Computed values

r2SCAN meta-GGA run on Mg3TeO6 in R-3, neutral Mg vacancy defect (Vac(Mg)), Mg-rich finished: formation energy without structural relaxation = 10.42 eV, Δμ_tot = 2 μB
r²SCAN+rVV10 with HSE06 band edges run on Ba3S4I2 in C2/c, I vacancy, in equilibrium with the phases into which the crystal would decompose finished: formation energy (E_F = E_g/2) = 1.04 eV
r2SCAN meta-GGA run on LaAl2Ge2 in P-3m1, Al and Ge on each other's sites, charge: 0 finished: energy cost of swapping two nearby atoms = 1.68 eV
HSE06 hybrid DFT run on (001) NaPr2OsO6 surface in P21/c, terminated by half a layer of Pr, with O beneath, from the bulk band edges (remark: 4f levels left out) finished: CBM depth below vacuum = 0.8 eV